Task: estimate the GLLB-SC result for C8H18N2O4 (C2/m) (at 3 GPa).
Answer: theoretical minimum vertical band gap 7.604 eV

Q: What does rVV10 give for C24H18N6 (P-1) (at 1 GPa) (remark: doubtful: the gap is so narrow that the bands may be crossed or inverted)?
A: The theoretical minimum vertical band gap is 0.173 eV.

Task: estimate the RS-DDH result for C26H16Se2 (P2/c, No. 13).
Answer: theoretical minimum vertical band gap 3.997 eV

Task: estimate the DFT-HSE06 result for HfZrGeO6 (I4mm, No. 107).
Answer: theoretical minimum vertical band gap 1.831 eV

Task: estimate the DFT-HSE06 result for KLaHf2O6 (potassium lanthanum hafnium oxide) (Amm2, No. 38).
Answer: theoretical minimum vertical band gap 5.386 eV

Experiment gives SnTe (Fm-3m) a band gap of 0.18 eV (NaCl type, 300 K).
Q: What does DFT-HSE06 give for rock-salt SnTe (Fm-3m)?
A: The theoretical minimum vertical band gap is 0.326 eV and the median photon energy hν for optical transitions is 1.668 eV.

Q: What does DFT-r2SCAN give for KO (Cmce) (+0.75% uniaxial strain along [100])?
A: The theoretical minimum vertical band gap is 3.030 eV.

Q: What does mBEEF give for Sr2MgH6 (strontium magnesium hydride) (P-3m1, No. 164) (+1% uniaxial strain parallel to [11-20])?
A: The theoretical minimum vertical band gap is 3.862 eV.